Calculated properties

We ran r2SCAN and r2SCAN+rVV10 on MgAs2Se4 (R-3m) and found that its electronic permittivity is 15.6, its ionic permittivity is 105, its refractive index is 3.94, its birefringence is 1.073, its reflectance below the gap is 0.355 and its electronic polarisability is 31.2 Å³ per formula unit.
When SrCaTi2O6 (Pmc21) is calculated with HSE06, the electronic permittivity is 4.92, the refractive index is 2.22, the birefringence is 0.032, the reflectance below the gap is 0.143 and the electronic polarisability is 15.7 Å³ per formula unit.
We ran HSE06 on Ca2TiSn2O8 (C2/m) and found that its electronic permittivity is 3.62, its refractive index is 1.90, its birefringence is 0.197, its reflectance below the gap is 0.097 and its electronic polarisability is 19.2 Å³ per formula unit.
We ran HSE06 on BaNiIrO6 (P312) and found that its electronic permittivity is 6.66, its refractive index is 2.58, its birefringence is 0.887, its reflectance below the gap is 0.195 and its electronic polarisability is 19.9 Å³ per formula unit.
We ran r2SCAN and r2SCAN+rVV10 on PdSiTe3 (C2/m) and found that its electronic permittivity is 11.3, its ionic permittivity is 0.67, its refractive index is 3.36, its birefringence is 0.838, its reflectance below the gap is 0.293 and its electronic polarisability is 27.5 Å³ per formula unit.
When Co(H2PO4)2·2H2O (P2_1/c) is calculated with HSE06, the electronic permittivity is 2.48, the refractive index is 1.57, the birefringence is 0.066, the reflectance below the gap is 0.050 and the electronic polarisability is 14.5 Å³ per formula unit.
We ran r2SCAN on LaCuSeS (P2_1/c) and found that its electronic permittivity is 9.07, its ionic permittivity is 10.6, its refractive index is 3.01, its birefringence is 0.154, its reflectance below the gap is 0.251 and its electronic polarisability is 15.1 Å³ per formula unit.
We ran r2SCAN on AgHg2AlS4 (I-42m) and found that its electronic permittivity is 6.97, its ionic permittivity is 8.99, its refractive index is 2.64, its birefringence is 0.031, its reflectance below the gap is 0.203 and its electronic polarisability is 29.9 Å³ per formula unit.
We ran HSE06 on CsBiSiS4 (P2_1/c) and found that its electronic permittivity is 5.10, its refractive index is 2.26, its birefringence is 0.408, its reflectance below the gap is 0.149 and its electronic polarisability is 26.9 Å³ per formula unit.
When BaLa2GeN4 (Cmcm) is calculated with r2SCAN (remark: has imaginary modes), the electronic permittivity is 7.17, the refractive index is 2.68, the birefringence is 0.113, the reflectance below the gap is 0.208, the electronic polarisability is 22.9 Å³ per formula unit and the highest polar longitudinal frequency is 759 cm-1.
We ran HSE06 on Ba4Si2Te5Se3 (P1) and found that its electronic permittivity is 5.85, its refractive index is 2.42, its birefringence is 0.074, its reflectance below the gap is 0.172 and its electronic polarisability is 70.7 Å³ per formula unit.
When Y2SiO4Se (Pbcm) is calculated with HSE06, the electronic permittivity is 4.58, the refractive index is 2.14, the birefringence is 0.022, the reflectance below the gap is 0.132 and the electronic polarisability is 14.6 Å³ per formula unit.
We ran r2SCAN on LiSr2Al(CN2)4 (C2/c) and found that its electronic permittivity is 3.06, its ionic permittivity is 8.28, its refractive index is 1.75, its birefringence is 0.448, its reflectance below the gap is 0.074 and its electronic polarisability is 22.0 Å³ per formula unit.
We ran PBEsol+U on CuMoF6 (P-1) and found that its electronic permittivity is 3.12, its ionic permittivity is 4.06, its refractive index is 1.77, its birefringence is 0.226, its reflectance below the gap is 0.077 and its electronic polarisability is 10.5 Å³ per formula unit.
We ran r2SCAN and r2SCAN+rVV10 on KSn2I5 (I4/mcm) (remark: has imaginary modes) and found that its electronic permittivity is 6.05, its refractive index is 2.46, its birefringence is 0.346, its reflectance below the gap is 0.178, its electronic polarisability is 45.2 Å³ per formula unit and its highest polar longitudinal frequency is 150 cm-1.
When SrTiGeO5 (P2_1/c) is calculated with HSE06, the electronic permittivity is 3.91, the refractive index is 1.98, the birefringence is 0.143, the reflectance below the gap is 0.108 and the electronic polarisability is 12.0 Å³ per formula unit.